With an optimally tuned hybrid (PBE-based, with a spin-orbit correction), we obtain for orthorhombic MgZn2Se3 (#36) an excess of the minimum direct energy gap over Eg as predicted by the optimally tuned hybrid of 0.00 eV.

With an optimally tuned hybrid (PBE-based, with a spin-orbit correction), we obtain for β-LaS2 an excess of the minimum direct energy gap over Eg as predicted by the optimally tuned hybrid of 0.60 eV.

Calculations on tetragonal CdZn4Se5 (#82) with an optimally tuned hybrid (PBE-based, with a spin-orbit correction) yield an excess of the minimum direct energy gap over Eg as predicted by the optimally tuned hybrid of 0.00 eV.

Calculations on monoclinic Y2ZrO5 (#15) with an optimally tuned hybrid (PBE-based, with a spin-orbit correction) yield an excess of the minimum direct energy gap over Eg as predicted by the optimally tuned hybrid of 0.00 eV.

With an optimally tuned hybrid (PBE-based, with a spin-orbit correction), we obtain for beta-NaFeO2-type ZnGeN2 an excess of the minimum direct energy gap over Eg as predicted by the optimally tuned hybrid of 0.00 eV.

With an optimally tuned hybrid (PBE-based, with a spin-orbit correction), we obtain for triclinic Ge(OH)Br (#2) an excess of the minimum direct energy gap over Eg as predicted by the optimally tuned hybrid of 0.09 eV.

Calculations on tetragonal Cd2ZrO4 (#95) with an optimally tuned hybrid (PBE-based, with a spin-orbit correction) yield an excess of the minimum direct energy gap over Eg as predicted by the optimally tuned hybrid of 0.00 eV.

Calculations on monoclinic BaSnS2 (#14) with an optimally tuned hybrid (PBE-based, with a spin-orbit correction) yield an excess of the minimum direct energy gap over Eg as predicted by the optimally tuned hybrid of 0.15 eV.